CuIn2AsSe2 [I-4m2] / BEEF-vdW / frequency of the lowest Γ-point optical mode (negative values denote imaginary frequencies) 38.17 cm^-1